DFT results

Compound & Symmetry & Case & Theory & Remark & Result \\
\hline
CdCuO2 & R3m, no. 160 & +0.5% uniaxial strain along [0001] & SCAN & - & density of states within about 0.2 eV of the Fermi level 0.551 states/eV per atom; mean Fermi velocity 1.779 10⁵ m/s; spin polarisation near the Fermi level -92.95 %; largest spin moment on one atom 0.626 μB \\
VSe2 & - & 2D slab, +2.4% biaxial strain in its plane & PBE & not the ground state; doubtful & density of states within about 0.2 eV of the Fermi level 0.492 states/eV per atom \\
CdSn3O4 & P3m1, no. 156 & on the lattice of CdZn3O4 & AM05 & - & density of states within about 0.2 eV of the Fermi level 0.317 states/eV per atom \\
Co3Mn2S2 & R-3m, no. 166 & -4.5% biaxial strain in the (0001) plane & PBEsol & - & density of states within about 0.2 eV of the Fermi level 0.773 states/eV per atom; spin polarisation near the Fermi level 68.40 %; largest spin moment on one atom 3.398 μB; energy relative to the unstrained cell 45.31 meV/atom; mean in-plane stress, positive in tension -13.95 GPa \\
Ni3Ag2CuSn2 & Pmm2, no. 25 & +2% biaxial strain in the (001) plane & LDA & - & density of states within about 0.2 eV of the Fermi level 0.477 states/eV per atom; energy relative to the unstrained cell 1.572 meV/atom; mean in-plane stress, positive in tension 0.587 GPa \\
delta-HfN & - & +2.4% biaxial strain in the (111) plane & PBEsol & - & density of states within about 0.2 eV of the Fermi level 0.303 states/eV per atom; mean Fermi velocity 10.73 10⁵ m/s; mean in-plane stress, positive in tension 10.57 GPa \\
HfTa2C2Si & P-3m1, no. 164 & at 5 GPa & vdW-DF-cx & - & density of states within about 0.2 eV of the Fermi level 0.573 states/eV per atom \\
MoReS2Se2 & P3m1, no. 156 & - & r²SCAN+D3(BJ) & - & density of states within about 0.2 eV of the Fermi level 0.596 states/eV per atom \\
La2CuSi & P4/mmm, no. 123 & - & revPBE+D3(BJ) & - & density of states within about 0.2 eV of the Fermi level 0.761 states/eV per atom; mean Fermi velocity 3.410 10⁵ m/s \\
CaCu5-type YCu5 & - & -1% biaxial strain in the (0001) plane & r2SCAN & doubtful: the average over energy may be far from the value at the Fermi level itself, and can even change the other way & density of states within about 0.2 eV of the Fermi level 0.505 states/eV per atom \\
MgGe2SnTe5 & P3m1 & -1.5% uniaxial strain along [0001], other dimensions held & rev-vdW-DF2 & - & density of states within about 0.2 eV of the Fermi level 0.581 states/eV per atom; energy relative to the unstrained cell 1.176 meV/atom; uniaxial stress, positive in tension -0.948 GPa \\
NiSi & Pmmn & -2.4% uniaxial strain along [010] & PBE & - & density of states within about 0.2 eV of the Fermi level 0.301 states/eV per atom; mean Fermi velocity 5.546 10⁵ m/s; energy relative to the unstrained cell 0.088 meV/atom; uniaxial stress, positive in tension -0.005 GPa \\